When ordered ZrPtSe2.5Te1.5 in Pm (-1.6% uniaxial strain along [100]) is calculated with OFR2, the density of states within about 0.4 eV of the Fermi level is 0.243 states/eV per atom.
When W6IrRh in Pm-3 is calculated with HISS+SOC, the density of states within about 0.2 eV of the Fermi level is 0.641 states/eV per atom.
We ran evGW0@r²SCAN on Sc4Ba3O9 in R-3 and found that its theoretical band gap is 5.58 eV.
We ran r²SCAN on FeTa4P in P4/mcc (+2.4% biaxial strain in the (001) plane, other dimensions held) and found that its reflectance at 589 nm is 55.57 %, its refractive index at 589 nm is 4.423, its extinction coefficient at 589 nm is 3.227, its refractive index at 193 nm is 1.885 and its extinction coefficient at 193 nm is 2.566.
When CO2 in Cmce (at 2 GPa) is calculated with r²SCAN+rVV10, the hole mass (harmonic mean over directions) is 2.314 m_e.
When Ag4Ni4Bi in I4/mmm (on the lattice of Ag4Cd4Bi) is calculated with HSE06, the theoretical band gap is 0.00 eV.
When Cd5Pd4 in C2/m is calculated with PBEsol, the reflectance at 589 nm is 64.94 %, the refractive index at 589 nm is 1.316, the extinction coefficient at 589 nm is 3.107, the refractive index at 193 nm is 1.034 and the extinction coefficient at 193 nm is 1.648.
When ZrPbF6 in Cmme is calculated with SevenNet-0+D3(BJ) (machine-learned potential), the formation energy is -3.20 eV/atom.
We ran PBEsol on ordered In0.75Al0.125Ga0.125Sb in Amm2 and found that its formation energy is -0.08 eV/atom.
When ScGe2BiS5 in R3m is calculated with LDA, the volume is 21.2 Å³/atom.
We ran MACE-MPA-0 (machine-learned potential) on In8AuAg in C222 and found that its shear modulus (Hill average) is 4.81 GPa, its Young's modulus (Hill average) is 13.88 GPa, its Poisson's ratio (Hill average) is 0.442, its longitudinal speed of sound in a polycrystal is 2.426 km/s, its transverse speed of sound in a polycrystal is 0.781 km/s and its elastic Debye temperature is 89.65 K.
We ran PBEsol on PtHf2Si2 in Immm and found that its lowest optical phonon at the zone centre (negative if imaginary) is 106.0 cm⁻¹.